According to PBEsol, Ga2InSb3 (P3m1, No. 156) has a shear modulus (Hill average) of 23.75 GPa, a Young's modulus (Hill average) of 61.07 GPa, an elastic constant C11 of 81.03 GPa, an elastic constant C12 of 30.89 GPa, an elastic constant C13 of 29.17 GPa and an elastic constant C33 of 86.91 GPa.
According to SevenNet-0 (machine-learned potential), aluminium niobate (P21, No. 4) has a formation energy of -2.60 eV/atom.
According to PBEsol, Al3Ga2Sb2As3 (Cm, No. 8) has a mean electron effective mass of 0.05 m_e.
At the LDA level, InGaAsSb (R3m, No. 160) (+3% uniaxial strain parallel to [0001]) shows an energy relative to the unstrained cell of 7.426 meV/atom and a uniaxial stress, positive in tension of 2.923 GPa.
According to WC, CuNiF4 (Cmmm) (+3% uniaxial strain along [100], other dimensions held) has a density of states within about 0.2 eV of the Fermi level of 0.833 states/eV per atom, a spin polarisation near the Fermi level of -10.13 % and a largest spin moment on one atom of 1.632 μB.
At the PBE level, hcp osmium shows a density of states within about 0.2 eV of the Fermi level of 0.595 states/eV per atom and a mean Fermi velocity of 7.750 10⁵ m/s.
At the WC level, SrPbTi2O6 (Pmm2) (remark: doubtful: it includes the strain energy of another functional's geometry) shows a formation energy of -2.77 eV/atom.
According to WC, VSnS4 (P-6m2, No. 187) has a net magnetic moment of 0.08 μB/atom.